Calculated properties

According to HSE06, Sn_S point defect in suspended monolayer 2H-MoS2 (remark: such sites, shapes and spins missed their lab check) has a net spin magnetic moment (q = +2) of 0.0 μ_B, a d_min(Sn–S) in charge state +2 of 2.80 Å, a Bader charge of the Sn atom in charge state +2 of 0.88 e, a net spin magnetic moment (q = +1) of 1 μ_B, a d_min(Sn–Mo) in charge state +1 of 3.05 Å and a Bader charge of the Sn atom in charge state +1 of 0.72 e. At the HSE06 level, Cl substituting for O in an orthorhombic Hf0.5Zr0.5O2 stack between TiN(111) electrodes with 5.6 nm⁻² excess O (mixed Hf/Ti site (2 Hf, 3 Ti), 1.5 Å from the electrode's outermost plane at interface 1, 6.3×10¹³ cm⁻²) (remark: one site in one model; run without spin) shows a defect-to-electrode electron transfer (Bader charge analysis) of 0.51 and a chlorine Bader charge of -0.83 e. At the DD-PBE0 on HSE06 geometries level, interstitial F next to interstitial H in α-quartz SiO2 in P3221 (charge -1, spin 1/2, about C1 symmetry) (remark: this charge is never the stable one) shows a total fluorine spin population of 0.01 electrons, a total hydrogen spin population of 0.83 electrons, a total oxygen spin population of 0.16 electrons and a total silicon spin population of 0.00 electrons. According to ωB97M-V/SMD//B3LYP-D4, Si–O bond cleavage in SiF3-OSi(OH)3 (a cluster model of SiO2) by NH3 in aqueous solution (plus 3 explicit H2O, etchant conc. 1 M, proceeding associatively) (remark: this method missed its lab check) has a ΔG‡(25 °C, largest rise from reactants or any earlier minimum, incl. off-path) of 72.8 kJ/mol, a per-bond log10 TST rate (rate in s⁻¹) for 1 M etchant at T = 25 °C of 0.0 and a dilute-limit log k at 25 °C (k = second-order Eyring rate constant per bond in M⁻¹ s⁻¹) of 8.5.